Computed values

Crystal & System & Method & Remark & Mean length of the stretching bonds [Å] \\
\hline
hydroxylated (101) face of α-cristobalite SiO2 with 4.9 OH nm⁻² present as single silanols & band of the O-H stretch of OH bonded to Hf (the higher in wavenumber of 2 such; one mode per cell) at the reacting site after the step O-HfCl2(OH)* + H2O → O-HfCl(OH)2* + HCl (earlier: HfCl4 binds at O-H and loses Cl as HCl, then H2O replaces the grafted group's Cl with OH, releasing HCl), supercell cross-section 1.6 nm² & rev-vdW-DF2 & the product may have lower forms & 0.963 \\